Simulation summary

At the rVV10 level, trigonal H₂Hg₂O₃ in P3̄m1 (with the lattice vectors of H₂Cd₂O₃) shows a lowest optical phonon at the zone centre (negative if imaginary) of -222.8 cm⁻¹.
According to HISS, tetragonal RaLi₂GeSe₄ in I4̄2m has a calculated smallest direct gap of 2.797 eV.
At the HSE06 hybrid DFT level, cubic Cu₂P in Fm3̄m shows a density of states within about 0.4 eV of the Fermi level of 0.331 states/eV per atom.
At the GGA-PBEsol level, tetragonal Au₂YMg₂ in I4/mmm shows a density of states within about 0.2 eV of the Fermi level of 0.518 states/eV per atom, an elastic constant C11 of 80.76 GPa, an elastic constant C12 of 82.69 GPa, an elastic constant C13 of 66.53 GPa, an elastic constant C33 of 142.7 GPa and an elastic constant C44 of 24.71 GPa.
At the r2SCAN meta-GGA level, cubic Cd₂YCa in Fm3̄m shows a phonon-limited resistivity at 300 K of 18.8 μΩ cm.
At the BEEF-vdW level, monoclinic ordered LiSn₀.₅Ge₀.₅Se₁.₅S₀.₅ in Cm ((100) plane strained biaxially by -0.8%) shows a calculated smallest direct gap of 1.677 eV.
At the GGA-PBEsol level, tetragonal NaFr₂H₃ in I4/mmm shows a formation energy of -0.07 eV per atom.
According to mBEEF, Ti2MoAu in P4/mmm has a density of states within about 0.2 eV of the Fermi level of 0.794 states/eV per atom and a mean Fermi velocity of 3.338 10⁵ m/s.